Calculated properties

At the r²SCAN+U level, CuNi4O5 [C2/m] shows a ρ of 6.82 g cm⁻³ and a signed distance to the hull of all other phases (positive above) of 39 meV/atom.
According to r²SCAN+U, copper(I) orthovanadate [No. 15] has a ρ of 5.53 g cm⁻³ and a signed distance to the hull of all other phases (positive above) of 38 meV/atom.
At the PBEsol level, PbLa$_2$Sb$_2$Te$_2$Se [No. 129] shows a ρ of 7.45 g cm⁻³, a signed distance to the hull of all other phases (positive above) of 41 meV/atom and a N(E$_F$) of 0.27 per eV per atom.
At the r²SCAN level, CuZr$_{16}$CN$_{14}$ [No. 156] (no spin) shows a ρ of 7.19 g cm⁻³, an E$_{coh}$ per atom of 6.99 eV per atom and a N(E$_F$) of 0.24 per eV per atom.
At the r²SCAN+rVV10 level, GaSb2SeS3Cl [P21/m] shows a ρ of 4.19 g cm⁻³, a signed distance to the hull of all other phases (positive above) of 47 meV/atom and an E$_{coh}$ per atom of 3.27 eV per atom.
According to r²SCAN, MnCo$_2$ [No. 164] has a ρ of 8.08 g cm⁻³, a signed distance to the hull of all other phases (positive above) of 108 meV/atom, an E$_{coh}$ per atom of 4.27 eV per atom and a N(E$_F$) of 0.59 per eV per atom.
According to r²SCAN, In$_3$Ga$_2$Al$_4$As$_9$ [No. 44] has a ρ of 4.76 g cm⁻³, a signed distance to the hull of all other phases (positive above) of 10 meV/atom and an E$_{coh}$ per atom of 3.44 eV per atom.
According to r²SCAN, ordered Hf$_{0.25}$Ti$_{0.75}$Ge$_{0.25}$Si$_{1.75}$ [No. 2] has a ρ of 5.56 g cm⁻³, a signed distance to the hull of all other phases (positive above) of 71 meV/atom, an E$_{coh}$ per atom of 5.23 eV per atom and a N(E$_F$) of 0.35 per eV per atom.
According to r²SCAN, MgPtZn$_2$ [No. 139] has a ρ of 9.90 g cm⁻³, a signed distance to the hull of all other phases (positive above) of 4 meV/atom, an E$_{coh}$ per atom of 3.13 eV per atom and a N(E$_F$) of 0.22 per eV per atom.
According to r²SCAN, zirconium diphosphide [No. 62] has a ρ of 5.03 g cm⁻³, an E$_{coh}$ per atom of 5.24 eV per atom and a N(E$_F$) of 0.13 per eV per atom. In experiments on it, the density is 5.098 g/cm³ (X-ray).
At the r²SCAN+rVV10 level, Pb$_{26}$BeS$_{27}$ [No. 160] shows a ρ of 7.35 g cm⁻³, a signed distance to the hull of all other phases (positive above) of 24 meV/atom and an E$_{coh}$ per atom of 3.75 eV per atom.
According to r²SCAN+U, Mg$_{13}$NbV$_6$F$_{40}$ [No. 47] has a ρ of 3.52 g cm⁻³ and a signed distance to the hull of all other phases (positive above) of 40 meV/atom.
At the r²SCAN+rVV10 level, YPdTe$_2$ [No. 164] shows a ρ of 6.57 g cm⁻³, a signed distance to the hull of all other phases (positive above) of 143 meV/atom, an E$_{coh}$ per atom of 4.49 eV per atom and a N(E$_F$) of 0.49 per eV per atom.
According to r²SCAN+U, Mn$_5$O$_8$ [No. 212] has a ρ of 4.63 g cm⁻³ and a signed distance to the hull of all other phases (positive above) of 45 meV/atom. In experiments on Mn5O8 (phase not stated), the density is 4.85 g/cm³ (293 K).
At the r²SCAN+rVV10 level, LiPb4GdTh6Cl36 [P1] shows a ρ of 4.17 g cm⁻³, a signed distance to the hull of all other phases (positive above) of 91 meV/atom and an E$_{coh}$ per atom of 4.37 eV per atom.
According to r²SCAN+rVV10, Y$_5$SnTe$_4$ [No. 87] has a ρ of 6.10 g cm⁻³, a signed distance to the hull of all other phases (positive above) of 4 meV/atom, an E$_{coh}$ per atom of 5.00 eV per atom and a N(E$_F$) of 0.44 per eV per atom.
According to r²SCAN, Cu$_2$NiIn [No. 63] has a ρ of 9.36 g cm⁻³, a signed distance to the hull of all other phases (positive above) of 70 meV/atom, an E$_{coh}$ per atom of 3.75 eV per atom and a N(E$_F$) of 0.40 per eV per atom.
According to r²SCAN+rVV10, CaSn$_2$N$_2$ [No. 166] has a ρ of 5.56 g cm⁻³, a signed distance to the hull of all other phases (positive above) of 98 meV/atom and an E$_{coh}$ per atom of 4.21 eV per atom.
According to r²SCAN, OsSi2P4 [Pc] has a ρ of 5.37 g cm⁻³ and an E$_{coh}$ per atom of 4.83 eV per atom.
According to PBEsol, Pt$_2$In$_3$Pb [No. 224] has a ρ of 11.58 g cm⁻³, a signed distance to the hull of all other phases (positive above) of 34 meV/atom and a N(E$_F$) of 0.37 per eV per atom.
According to r²SCAN+rVV10, U$_2$V$_2$O$_9$(SeO$_4$)$_2$ [No. 2] has a ρ of 4.72 g cm⁻³, a signed distance to the hull of all other phases (positive above) of 43 meV/atom and an E$_{coh}$ per atom of 5.38 eV per atom.
At the r²SCAN+U level, Fe2W3O12 [R-3] shows a ρ of 4.80 g cm⁻³ and a signed distance to the hull of all other phases (positive above) of 44 meV/atom. As measured, Fe2W3O12 (tetragonal) has a density of 7150 kg/m³.
According to r²SCAN, Y$_2$RuPd [No. 123] has a ρ of 7.83 g cm⁻³, a signed distance to the hull of all other phases (positive above) of -24 meV/atom, an E$_{coh}$ per atom of 5.33 eV per atom and a N(E$_F$) of 0.34 per eV per atom.
According to r²SCAN+rVV10, Be$_7$H$_4$Te$_5$ [No. 1] has a ρ of 4.31 g cm⁻³ and an E$_{coh}$ per atom of 3.38 eV per atom.
According to r²SCAN, Co2V2O7 [P-1] has a ρ of 4.25 g cm⁻³, a signed distance to the hull of all other phases (positive above) of 25 meV/atom and an E$_{coh}$ per atom of 5.57 eV per atom.
At the r²SCAN level, LaAl3C3 [P63/mmc] shows a ρ of 4.52 g cm⁻³, a signed distance to the hull of all other phases (positive above) of 49 meV/atom, an E$_{coh}$ per atom of 5.63 eV per atom and a N(E$_F$) of 0.06 per eV per atom.
At the r²SCAN level, YScGa$_4$ [No. 44] shows a ρ of 6.03 g cm⁻³, a signed distance to the hull of all other phases (positive above) of 41 meV/atom, an E$_{coh}$ per atom of 3.91 eV per atom and a N(E$_F$) of 0.51 per eV per atom.
According to r²SCAN, LaZn$_3$As$_3$ [No. 194] has a ρ of 5.90 g cm⁻³ and a signed distance to the hull of all other phases (positive above) of 11 meV/atom.
According to r²SCAN, Hf$_3$TaNi$_4$InSn$_3$ [No. 111] has a ρ of 10.69 g cm⁻³, a signed distance to the hull of all other phases (positive above) of 36 meV/atom and an E$_{coh}$ per atom of 5.35 eV per atom.
According to r²SCANh, Sr16PdSn7O32 [P2/m] has a ρ of 5.78 g cm⁻³.
At the r²SCAN+rVV10 level, LiCuCdSiSe$_4$ [No. 7] shows a ρ of 4.75 g cm⁻³, a signed distance to the hull of all other phases (positive above) of 4 meV/atom and an E$_{coh}$ per atom of 3.54 eV per atom.
According to r²SCAN, Sc$_6$Nb$_3$C$_8$ [No. 162] has a ρ of 4.91 g cm⁻³, a signed distance to the hull of all other phases (positive above) of 29 meV/atom, an E$_{coh}$ per atom of 6.83 eV per atom and a N(E$_F$) of 0.19 per eV per atom.